Formula  System  Method  Remark  Result
the reaction HCOOH* → HCOO* + H* on Ru(10-15) precovered with 1.8 PhEt per nm²  1.69 nm² cell, PhEt: ethylbenzene  harmonic transition-state theory on RPBE//rev-vdW-DF2  an adsorbed state may be short-lived  log10 of the forward rate constant in s⁻¹ at 200 °C 9.1; log10 of the forward rate constant in s⁻¹ at 300 °C 9.7; log10 of the forward rate constant in s⁻¹ at 400 °C 10.2
hydrogen-assisted abstraction MoO₂Br₂* + H* → MoO₂Br* + HBr* on Mo(321) precovered with 10.8 H per nm²  1.11 nm² cell  harmonic transition-state theory on rev-vdW-DF2  this method missed its lab check on clean surfaces' barriers; it may split as it lands; a ligand has nearly left the adsorbed molecule; the layer rearranges into a higher form than its reference, and a lower one may exist; close to its periodic image, so may depend on the cell's size; the path's real top is probably higher; only an estimate, as no saddle converged; may be too fast, as any rise to the separated fragments isn't counted  log₁₀(k1/s⁻¹), forward step, per site with θ = 1 for each adsorbed reactant, T = 200 °C -6.7; log₁₀(k1/s⁻¹), forward step, per site with θ = 1 for each adsorbed reactant, T = 300 °C -2.9; log₁₀(k1/s⁻¹), forward step, per site with θ = 1 for each adsorbed reactant, T = 400 °C -0.2
surface step NH₃* + O* → NH₂* + OH* on the Si/Ti-terminated (0001) face of Ti₅Si₃  -  harmonic transition-state theory on RPBE//rev-vdW-DF2  the program warned about an electronic state; an adsorbed atom has sunk below the surface  log₁₀(k1/s⁻¹), forward step, per site with θ = 1 for each adsorbed reactant, T = 200 °C -3.7; log₁₀(k1/s⁻¹), forward step, per site with θ = 1 for each adsorbed reactant, T = 300 °C -0.9; log₁₀(k1/s⁻¹), forward step, per site with θ = 1 for each adsorbed reactant, T = 400 °C 1.1
CH₃CH₂OH(a) → CH₂CH₂OH(a) + H(a) on the Rh(111) surface with a preadsorbed fluorine density of 9.9 atoms/nm²  1.01 nm² cell  harmonic transition-state theory on rev-vdW-DF2  this method missed its lab check on clean surfaces' barriers  log10 of the forward rate constant in s⁻¹ at 200 °C 4.4; log10 of the forward rate constant in s⁻¹ at 300 °C 5.7; log10 of the forward rate constant in s⁻¹ at 400 °C 6.6; log10 of the site-normalized backward rate constant in s⁻¹ at unit coverages, 300 °C 10.2
reaction Ni(iPr-dad)* → Ni* + iPr-dad* on Al-terminated NiAl(100)  iPr-dad: 1,4-diisopropyl-1,4-diazabutadiene  harmonic transition-state theory on RPBE//rev-vdW-DF2  the saddle has no imaginary mode on a rigid slab; the barrier may be too low, as DFT didn't follow the whole path; an earlier saddle may be higher  log10 of the forward rate constant in s⁻¹ at 200 °C 4.3; log10 of the forward rate constant in s⁻¹ at 300 °C 5.7; log10 of the forward rate constant in s⁻¹ at 400 °C 6.7; log10 of the site-normalized backward rate constant in s⁻¹ at unit coverages, 300 °C 2.1
Co(CH₂CHCH₂)(CO)₃* → Co(CO)₃* + CH₂CHCH₂* on Si-terminated CoSi₂(111) with 5.4 CH₃ nm⁻² preadsorbed  1.49 nm² cell  harmonic transition-state theory on optB88-vdW//rev-vdW-DF2  the same calculation in rev-vdW-DF2 missed its lab check on clean surfaces' barriers; the surface itself rearranges; the barrier may be far too high, as the path may not begin at the reactant's lowest pose; a lower path may have been missed; may be too fast, as any rise to the separated fragments isn't counted  log10 of the forward rate constant in s⁻¹ at 200 °C -4.5; log10 of the forward rate constant in s⁻¹ at 300 °C -0.8; log10 of the forward rate constant in s⁻¹ at 400 °C 1.7
the reaction Al(CH3CH(CH2)CH3)2(dmap)* → Al(CH3CH(CH2)CH3)(dmap)* + CH3CH(CH2)CH3* on Al-terminated Ni2Al3(10-11)  dmap: 1-dimethylamino-2-propoxide  harmonic transition-state theory on rev-vdW-DF2  this method missed its lab check on barriers  log10 of the forward rate constant in s⁻¹ at 200 °C 7.9; log10 of the forward rate constant in s⁻¹ at 300 °C 8.7; log10 of the forward rate constant in s⁻¹ at 400 °C 9.3; log10 of the site-normalized backward rate constant in s⁻¹ at unit coverages, 300 °C 1.0; log₁₀ of the surface reaction probability per collision from the gas phase at 300 °C 0.0
the reaction CF3C(O)2CHC(CF3)O* → CF3C(O)2CC(CF3)O* + H* on Ir(100)  -  harmonic transition-state theory on r2SCAN+rVV10//rev-vdW-DF2  the same calculation in rev-vdW-DF2 missed its lab check on barriers  log10 of the forward rate constant in s⁻¹ at 200 °C 8.1; log10 of the forward rate constant in s⁻¹ at 300 °C 9.0; log10 of the forward rate constant in s⁻¹ at 400 °C 9.6; log10 of the site-normalized backward rate constant in s⁻¹ at unit coverages, 300 °C 4.7
the reaction SiH3N(CH3)2* → SiH2N(CH3)2* + H* on Ni/Si-terminated NiSi(111) precovered with 3.5 N(CH3)2 per nm²  1.16 nm² cell  harmonic transition-state theory on optB88-vdW//rev-vdW-DF2  the same calculation in rev-vdW-DF2 missed its lab check on clean surfaces' barriers; an adsorbed state may be short-lived; the barrier may be far too high, as the path may not begin at the reactant's lowest pose; getting through the layer probably has a higher barrier; may be too fast, as any rise to the separated fragments isn't counted  log10 of the forward rate constant in s⁻¹ at 200 °C 3.3; log10 of the forward rate constant in s⁻¹ at 300 °C 4.6; log10 of the forward rate constant in s⁻¹ at 400 °C 5.5
the reaction HN(CH3)2* → N(CH3)2* + H* on Mo/Si-terminated tetragonal MoSi2(110)  -  harmonic transition-state theory on r2SCAN+rVV10//rev-vdW-DF2  the same calculation in rev-vdW-DF2 missed its lab check on barriers  log10 of the forward rate constant in s⁻¹ at 200 °C 0.2; log10 of the forward rate constant in s⁻¹ at 300 °C 2.6; log10 of the forward rate constant in s⁻¹ at 400 °C 4.3; log10 of the site-normalized backward rate constant in s⁻¹ at unit coverages, 300 °C 3.4; log₁₀ of the surface reaction probability per collision from the gas phase at 300 °C -2.7
AlH₃* + CuCl* → AlH₃Cl* + Cu* over the Al/Cu-terminated (101) face of theta-CuAl₂  -  harmonic transition-state theory on RPBE//rev-vdW-DF2  -  log₁₀(k1/s⁻¹), forward step, per site with θ = 1 for each adsorbed reactant, T = 200 °C 9.6; log₁₀(k1/s⁻¹), forward step, per site with θ = 1 for each adsorbed reactant, T = 300 °C 10.1; log₁₀(k1/s⁻¹), forward step, per site with θ = 1 for each adsorbed reactant, T = 400 °C 10.5; log10 of the site-normalized backward rate constant in s⁻¹ at unit coverages, 300 °C 10.3
surface step WBr₅* + B* → WBr₄* + BBr* on the (110) face of tungsten  -  harmonic transition-state theory on rev-vdW-DF2  this method missed its lab check on barriers; close to its periodic image, so may depend on the cell's size; the path's real top is probably higher; only an estimate, as no saddle converged; further bonds break past the saddle  log₁₀(k1/s⁻¹), forward step, per site with θ = 1 for each adsorbed reactant, T = 200 °C 8.5; log₁₀(k1/s⁻¹), forward step, per site with θ = 1 for each adsorbed reactant, T = 300 °C 9.3; log₁₀(k1/s⁻¹), forward step, per site with θ = 1 for each adsorbed reactant, T = 400 °C 9.8; log10 of the site-normalized backward rate constant in s⁻¹ at unit coverages, 300 °C 5.4
reaction RuCl(a) → Ru(a) + Cl(a) on RuAl(110) with a mixed Al/Ru termination  -  harmonic transition-state theory on r2SCAN+rVV10//rev-vdW-DF2  the same calculation in rev-vdW-DF2 missed its lab check on barriers; the slab's lower magnetic state isn't used  log10 of the forward rate constant in s⁻¹ at 200 °C 6.5; log10 of the forward rate constant in s⁻¹ at 300 °C 7.6; log10 of the forward rate constant in s⁻¹ at 400 °C 8.3; log10 of the site-normalized backward rate constant in s⁻¹ at unit coverages, 300 °C 10.0
the reaction AlH(EtCp)* → Al(EtCp)* + H* on Al/Ir-terminated IrAl(110)  -  harmonic transition-state theory on RPBE//rev-vdW-DF2  an adsorbate's ring lies on the surface, and has nearly left its metal; DFT didn't follow the whole path  log10 of the forward rate constant in s⁻¹ at 200 °C 5.6; log10 of the forward rate constant in s⁻¹ at 300 °C 6.9; log10 of the forward rate constant in s⁻¹ at 400 °C 7.8
reaction Pt(CH3)3(Cp)* + H* → Pt(CH3)3* + CpH* on Si-terminated PtSi(011) (axes b < a < c) precovered with 2.5 H per nm²  1.58 nm² cell  harmonic transition-state theory on rev-vdW-DF2  this method missed its lab check on clean surfaces' barriers; the path may rise further; only an estimate, as no saddle converged; may be too fast, as any rise to the separated fragments isn't counted  log₁₀(k1/s⁻¹), forward step, per site with θ = 1 for each adsorbed reactant, T = 200 °C 0.3; log₁₀(k1/s⁻¹), forward step, per site with θ = 1 for each adsorbed reactant, T = 300 °C 2.3; log₁₀(k1/s⁻¹), forward step, per site with θ = 1 for each adsorbed reactant, T = 400 °C 3.8
reaction Si2Cl6* → 2 SiCl3* on Si-terminated IrSi(011) (axes b < a < c) precovered with 3.8 PF3 per nm²  1.57 nm² cell  harmonic transition-state theory on rev-vdW-DF2  this method missed its lab check on clean surfaces' barriers; only an estimate, as no saddle converged; may be too fast, as any rise to the separated fragments isn't counted  log10 of the forward rate constant in s⁻¹ at 200 °C -11.5; log10 of the forward rate constant in s⁻¹ at 300 °C -7.4; log10 of the forward rate constant in s⁻¹ at 400 °C -4.5; log₁₀ of the reaction probability per gas-surface collision at 300 °C, without blocking by the layer -20.4
Ta(CH₃OH)(CH₃O)₃(NH)* → Ta(CH₃O)₃(NH)* + CH₃OH* on the N-terminated ε-TaN(10-11) surface  -  harmonic transition-state theory on rev-vdW-DF2  this method missed its lab check on barriers  log10 of the forward rate constant in s⁻¹ at 200 °C 10.1; log10 of the forward rate constant in s⁻¹ at 300 °C 10.7; log10 of the forward rate constant in s⁻¹ at 400 °C 11.0; log10 of the site-normalized backward rate constant in s⁻¹ at unit coverages, 300 °C 1.7
reaction TiCpCl3* → TiCpCl2* + Cl* on Al-terminated Al3Ti(110) precovered with 17.1 Al per nm²  1.4 nm² cell  harmonic transition-state theory on RPBE//rev-vdW-DF2  the path may rise further; only an estimate, as no saddle converged; may be too fast, as any rise to the separated fragments isn't counted  log10 of the forward rate constant in s⁻¹ at 200 °C 8.7; log10 of the forward rate constant in s⁻¹ at 300 °C 9.4; log10 of the forward rate constant in s⁻¹ at 400 °C 9.8; log₁₀ of the surface reaction probability per collision from the gas phase at 300 °C -8.2
surface reaction HCO(ads) → CH(ads) + O(ads) on Al/Co-terminated CoAl(110) initially covered with Al(CH₃) at 3.3 per nm²  0.91 nm² cell  harmonic transition-state theory on r2SCAN+rVV10//rev-vdW-DF2  the same calculation in rev-vdW-DF2 missed its lab check on clean surfaces' barriers; the energy of spin polarization is rev-vdW-DF2's; the program warned about an electronic state; the slab's lower magnetic state isn't used  log10 of the forward rate constant in s⁻¹ at 200 °C 7.4; log10 of the forward rate constant in s⁻¹ at 300 °C 8.4; log10 of the forward rate constant in s⁻¹ at 400 °C 9.1; log10 of the site-normalized backward rate constant in s⁻¹ at unit coverages, 300 °C 0.4
the reaction HfCpCl2* → HfCpCl* + Cl* on Hf/N-terminated HfN(100)  -  harmonic transition-state theory on r2SCAN+rVV10//rev-vdW-DF2  the same calculation in rev-vdW-DF2 missed its lab check on barriers  log10 of the forward rate constant in s⁻¹ at 200 °C 7.6; log10 of the forward rate constant in s⁻¹ at 300 °C 8.4; log10 of the forward rate constant in s⁻¹ at 400 °C 9.0; log10 of the site-normalized backward rate constant in s⁻¹ at unit coverages, 300 °C 7.4